Compound  Symmetry  Theory  Formation energy [eV atom⁻¹]
MgPtZn  No. 63  r2SCAN  -0.6
LaCuGe<sub>3</sub>  No. 65  r2SCAN  -0.5
Tl2Cu2NiF6  C2/m  r2SCAN+U  -1.7
Sr<sub>2</sub>Pd<sub>4</sub>In<sub>3</sub>  No. 64  r2SCAN  -0.7
TlCuBr<sub>5</sub>  No. 15  r2SCAN+rVV10  -0.4
Hf<sub>4</sub>Ir<sub>3</sub>Cu  No. 25  r2SCAN  -0.8
MgTi  No. 59  r2SCAN  0.1
InRh<sub>3</sub>Te<sub>5</sub>  No. 10  r2SCAN  -0.5